[B3LYP-D4/C-PCM] aqueous cleavage of the Si-H bond of Si(SiH3)(CH3)(OH)-H (a cluster model of silicon with carbon) by HF, 3 further explicit waters, etchant at 1 mol/L, associative path (remark: this method missed its lab check): Gibbs energy rise at 25 °C (between the two points that set ωB97M-V's barrier) = 82.8 kJ/mol
[B3LYP-D4/C-PCM] F⁻-induced Ge–H bond scission in the SiGe model cluster Ge(SiH3)3–H in water, 3 further explicit waters, etchant at 1 mol/L, direct path with no adduct (remark: this method missed its lab check; a lower path may exist; ωB97M-V's barriers for Ge and SiGe are far above those from measured etch rates): Gibbs energy rise at 25 °C (between the two points that set ωB97M-V's barrier) = 188.5 kJ/mol
[B3LYP-D4/C-PCM] aqueous cleavage of the Si-C bond of Si(OH)3-C2H5 (a cluster model of a low-k film, as made or after a plasma) by water, 3 further explicit waters, in pure water, dissociative path (remark: this method missed its lab check): Gibbs energy rise at 25 °C (between the two points that set ωB97M-V's barrier) = 195.6 kJ/mol
[B3LYP-D4/C-PCM] Si(NH2)2F-NHSiH3 + H2O reaction in aqueous solution (Si–N cleavage, silicon nitride cluster model), 2 further explicit waters, in pure water, associative path (remark: this method missed its lab check; ωB97M-V's Si-N barriers are far below those from measured etch rates): Gibbs energy rise at 25 °C (between the two points that set ωB97M-V's barrier) = 69.5 kJ/mol
[B3LYP-D4/C-PCM] Si–Si bond cleavage in Si(SiH3)2(OH)-SiH3 (a cluster model of silicon) via acid hydrolysis with aqueous H3O⁺, 3 further explicit waters, etchant at 1 mol/L, direct path with no adduct (remark: this method missed its lab check; probably too high, as the hydronium must stay beside the bond): Gibbs energy rise at 25 °C (between the two points that set ωB97M-V's barrier) = 168.4 kJ/mol
[B3LYP-D4/C-PCM] the aqueous cleavage of the Si-Si bond of SiH2(SiH3)-SiH3 (a cluster model of silicon) by HF, 3 further explicit waters, etchant at 1 mol/L, direct path with no adduct (remark: this method missed its lab check): Gibbs energy rise at 25 °C (between the two points that set ωB97M-V's barrier) = 122.1 kJ/mol
[B3LYP-D4/C-PCM] aqueous cleavage of the Ti-N bond of Ti(OH)3-NHTi(OH)3 (a cluster model of the oxidised surface of a nitride of Ti) by water (helped by NH3), 3 further explicit waters, etchant at 1 mol/L, hydrolysis (remark: this method missed its lab check; the metal has fewer neighbors than in many solids, so may react far more easily than its film; the metal may hold too few waters; ωB97M-V's barriers on metals are below measured ones; forms with a further bridge, which can be much lower, were left out): Gibbs energy rise at 25 °C (between the two points that set ωB97M-V's barrier) = 33.7 kJ/mol
[B3LYP-D4/C-PCM] the aqueous cleavage of the Si-O bond of Si(OH)3-OSi(OH)3 (a cluster model of SiO2) by HF with H3O⁺, 3 further explicit waters, etchant at 1 mol/L, its parts already together, associative path (remark: this method missed its lab check): Gibbs energy rise at 25 °C (between the two points that set ωB97M-V's barrier) = 48.6 kJ/mol